Simulation summary

Q: What does DD-r²SCANH give for NaScS2 (R-3m, no. 166) (+3% uniaxial deformation along [11-20])?
A: The calculated Eg is 3.1 eV.